{"compound": "NiTiScSi2", "space_group": "C2/m", "method": "r2SCAN meta-GGA", "abs(C_Q) for Ti [MHz]": 19.9, "highest-frequency Ti NQR line [MHz]": 3.85, "zz component of the Ni electric-field-gradient tensor in its principal axis system [×10²¹ V/m²]": 2.52, "quadrupole asymmetry parameter for nickel": 0.39, "abs(C_Q) for Ni [MHz]": 9.88, "highest-frequency Ni NQR line [MHz]": 5.07}
{"compound": "Mn2NaCs3Cl9", "space_group": "P-3m1", "method": "r2SCAN+U+rVV10", "volume magnetization μ_0M [T]": 0.26, "degree of spin polarisation at the Fermi energy [%]": 100}
{"compound": "Al3Pt4Ti", "space_group": "Pmma", "method": "r2SCAN meta-GGA", "R at λ = 450 nm [%]": 49, "R at λ = 550 nm [%]": 52, "R at λ = 633 nm [%]": 53, "R at λ = 650 nm [%]": 54}
{"compound": "Ga7PtBa2", "space_group": "P-4m2", "method": "r2SCAN meta-GGA", "D(E_F) with spin-orbit interaction [per eV per atom]": 0.44}
{"compound": "Al2InBiS6", "space_group": "C2/c", "method": "r2SCAN meta-GGA", "3p-projected electron count per Al site in the occupied bands": 1.6, "3p-projected electron count per S site in the occupied bands": 4.7, "DOS-weighted average of E − E_VBM over occupied S 3p states [eV]": -2.51}
{"compound": "Co3BiO8", "space_group": "C2/m", "method": "r2SCAN+U", "2p-projected electron count per O site in the occupied bands": 4.8, "DOS-weighted average of E − E_VBM over occupied O 2p states [eV]": -2.96}
{"compound": "Ir7Rh2", "space_group": "P-31m", "method": "r2SCAN meta-GGA", "formation energy from the elements [eV atom⁻¹]": -0.02}
{"compound": "ZrHfCTe", "space_group": "P-6m2", "method": "r2SCAN meta-GGA", "zz component of the Hf electric-field-gradient tensor in its principal axis system [×10²¹ V/m²]": 9.14, "quadrupole asymmetry parameter for hafnium": 0.00, "abs(C_Q) for Hf [MHz]": 745, "highest-frequency Hf NQR line [MHz]": 160, "zz component of the Zr electric-field-gradient tensor in its principal axis system [×10²¹ V/m²]": 2.75, "quadrupole asymmetry parameter for zirconium": 0.00}
{"compound": "RuCuAl2", "space_group": "P4/mmm", "system": "99Ru Mössbauer spectrum", "method": "r2SCAN meta-GGA", "Ru isomer shift relative to Ru metal [mm/s]": -0.40, "Ru quadrupole interaction eQV_zz [mm/s]": 0.29, "zz component of the Ru electric-field-gradient tensor in its principal axis system [×10²¹ V/m²]": 3.73, "quadrupole asymmetry parameter for ruthenium": 0.00}
{"compound": "MgN3O9", "space_group": "Cc", "method": "r2SCAN meta-GGA", "calculated VBM–CBM gap [eV]": 0.00}
{"compound": "Zn6Cu8Mn", "space_group": "R-3", "method": "r2SCAN meta-GGA", "zz component of the Mn electric-field-gradient tensor in its principal axis system [×10²¹ V/m²]": -4.39, "quadrupole asymmetry parameter for manganese": 0.00, "abs(C_Q) for Mn [MHz]": 35.0, "highest-frequency Mn NQR line [MHz]": 10.5, "zz component of the Zn electric-field-gradient tensor in its principal axis system [×10²¹ V/m²]": -3.45, "quadrupole asymmetry parameter for zinc": 0.81}
{"compound": "TmAg2In", "space_group": "Fm-3m", "method": "r2SCAN meta-GGA", "remark": "metallic, and in good metals electrons carry most of the heat", "bulk modulus divided by modulus of rigidity": 3.25, "longitudinal wave velocity [km s⁻¹]": 3.54, "shear wave velocity [km s⁻¹]": 1.65, "average speed of sound [km s⁻¹]": 1.86, "Debye characteristic temperature [K]": 203, "glass limit of κ_lat [W m-1 K-1]": 0.51}